Simulation summary

- monoclinic Pt2Sn2S4Te3Se (Cm, No. 8): rev-vdW-DF2 (remark: doubtful: it includes the strain energy of another functional's geometry) enthalpy of mixing ΔH_mix from the P2/m end members SnPtS2Te2 and SnPtS2Se2 3.565 meV atom⁻¹
- monoclinic Pt2Sn2S4TeSe3 (Cm, No. 8): SCAN+rVV10 (remark: doubtful: it includes the strain energy of another functional's geometry) enthalpy of mixing ΔH_mix from the P2/m end members SnPtS2Te2 and SnPtS2Se2 3.102 meV atom⁻¹